Computed values

Crystal & Space group & Method & D$_{calc}$ [g/cm^3] & Decomposition energy (negative if stable) [meV per atom] & Cohesive energy of the solid [eV atom⁻¹] & Electronic density of states at the Fermi level N(E$_{F}$) [per eV per atom] \\
\hline
SbP5 & P2/m & r2SCAN+rVV10 & 3.40 & 81 & 3.34 & 0.00 \\